Simulation summary

InN2Sc (space group R-3m, no. 166), -0.5% biaxial strain in the (0001) plane by DFT (PBE) → volume 12 Å³ per atom
Heusler Fe2SnTi (space group Fm-3m, no. 225), -1% biaxial strain in the (001) plane by DFT (PBEsol) → density 8.805 g/cm³, mean distance to the nearest neighbour 2.574 Å, shortest distance from Sn to its first shell of neighbours 2.574 Å, longest distance from Sn to its first shell of neighbours 2.574 Å, strain normal to the (001) plane 0.765 %
K2O7Zn6 (space group P42/mnm, no. 136), -2.4% biaxial strain in the (001) plane by DFT (PBEsol) → calculated smallest direct gap 0.895 eV
BGaSb2 (space group R3m, no. 160) by DFT (PBE) → volume 24 Å³ per atom
NV (space group P63/mmc, no. 194) by DFT (PBEsol) (remark: without LO-TO splitting) → highest zone-center phonon 636 cm⁻¹
In8As5Sb3 (space group Pm), -1.5% biaxial strain in the (100) plane by DFT (PBE) → energy relative to the unstrained cell 3.976 meV/atom, mean in-plane stress, positive in tension -1.321 GPa
H2O (space group P42nm), +1.2% uniaxial strain along [001] by r2SCAN+D3(BJ) (remark: doubtful) → lattice constant a 3.334 Å
CFe2Ti (space group Fm-3m, no. 225) by r2SCAN meta-GGA (remark: doubtful: it includes the strain energy of another functional's geometry) → formation energy 0.7 eV per atom